Calculated properties

amorphous InGaZnO4, In atom (neighbours O at 2.07, 2.07, 2.08, 2.19 and 2.37 Å; nearest metal In at 3.21 Å), pristine structure from quench run 3 by r2SCAN ΔSCF (remark: not checked against measurements; a learned potential made the glass) -> In 3d core-level shift (CLS) from the mean In binding energy in the pristine film -0.22 eV
the reaction CH2CHCHCH2O* + O* → CH2CHCHCHO* + OH* on Ir(211) by rev-vdW-DF2 -> C-H bond length in the transition state (breaking bond) 1.38 angstrom, r(H···O) of the newly forming bond in the transition structure 1.23 angstrom, magnitude of the imaginary vibrational wavenumber at the saddle point, slab kept rigid 1517 cm⁻¹, transition-state net Bader charge of the adsorbate -0.95 e, E_ZPE(TS) − E_ZPE(IS) -0.16 eV
wurtzite GaN alloyed with Yb at 16.7% of the cation sites, zero stress, single Ga40Yb8N48 SQS, monodomain state by HSE06 (remark: not checked against measurements) -> elastic tensor component C11 301 GPa, elastic tensor component C12 132 GPa, elastic tensor component C13 113 GPa, elastic tensor component C33 291 GPa, elastic tensor component C44 83 GPa
α-Al2O3 in #167, H interstitial complexed with a H interstitial (H_i–H_i), charge +1, spin 1/2, about C1 symmetry, nucleus: O with 4 Al at 1.87 to 2.01 Å and 1 H at 1.94 Å, 1.94 Å from the atom with the most spin by HSE06 (remark: this charge is never the stable one) -> p-projected spin magnetization within the atom's PAW sphere 0.046 electrons
initially bare TiN(100), after replacing 1.4 N per nm² by 2 O each, 0.71 nm² cell by rev-vdW-DF2//r2SCAN+rVV10 (remark: a rebuilt layer, which a real surface needn't reach) -> work function Φ 4.38 eV, change in work function from the unmodified surface 1.20 eV
amorphous HfO2 with 6.7 OH/nm², reaction C3H9Si* + H2O → C3H10OSi + H* at a full inhibitor layer of hexamethyldisilazane (bound by SiMe3(NHSiMe3) + H* → SiC3H9* + SiC3H11N; 2.5 per nm²), supercell area 1.19 nm², p_gas = 10 Pa by transition-state theory on HSE06-D3(BJ)//r2SCAN+rVV10 (remark: r2SCAN+rVV10 missed its lab check on layers' densities and losses; one patch of a glass that a learned potential made; with estimated vibrations) -> log10[k(250 °C)/s⁻¹] for the adsorbed precursor state reacting -7.2
an isolated pair of neutral La and Bi atoms, lowest electronic state found, relative to the separate atoms by scalar-relativistic ωB97M-V (remark: not checked against measurements; lacks spin-orbit coupling, which matters here) -> V(r = 2 Å) 7.994 eV, V(r = 2.2 Å) 2.103 eV, V(r = 2.4 Å) -0.842 eV, V(r = 2.6 Å) -2.023 eV
wurtzite GaN in P63mc, interstitial O, net spin 1 μB at charge +1 and 0 μB at charge 0 by HISS (remark: the same atoms are lower as another defect; this method missed its lab check) -> (0/+) defect level above the top of the valence band 1.58 eV, (0/+) defect level below the bottom of the conduction band 2.48 eV
hexagonal Ru in #194, substrate-free layer, 3.05 nm thick, parallel to the (10-10) plane, 26 atomic planes, top and bottom Ru-terminated, each 0.78 Å from the next plane inward as cut, 300 K, [1-210] transport direction, from projections on atom-centered spheres by r2SCAN (remark: magnetic here, unlike the bulk, perhaps spuriously; functionals differ widely on its moments) -> G_layer/G_total (ballistic, layer 13 from the top) 3.4 %, G_layer/G_total (ballistic, layer 14 from the top) 3.4 %, G_layer/G_total (ballistic, layer 15 from the top) 3.6 %, G_layer/G_total (ballistic, layer 16 from the top) 3.7 %, G_layer/G_total (ballistic, layer 17 from the top) 3.5 %, G_layer/G_total (ballistic, layer 18 from the top) 3.5 %
gaseous CrCp2, name: bis(cyclopentadienyl)chromium by ωB97X-D3(BJ) -> length of the shortest bond between central Cr and ligand C 2.126 angstrom, longest Cr–C distance from the central atom to a ligand 2.212 angstrom, Cp(centroid)–Cr–Cp(centroid) angle 180 degrees
the reaction Mo(cyclo[C(CH2)CHCHCHCHCH])* → Mo* + cyclo[C(CH2)CHCHCHCHCH]* on Mo(110) by rev-vdW-DF2 (remark: this method missed its lab check) -> barrier height from the adsorbed reactant to the transition state 0.65 eV
SiOₓ (amorphous, x = 1.5, cell formula Si44O66), reaction Si-O + H2O → Si-OH + H-O of one molecule with one Si-O bond, search over bonds of this kind, lowest result by rev-vdW-DF2 on r2SCAN+rVV10 geometries (remark: the same calculation in r2SCAN+rVV10 missed its lab check on reaction energies; the glass is a bond-switching model) -> reaction energy ΔE referenced to the isolated molecule and the bare glass, negative if favorable -0.33 eV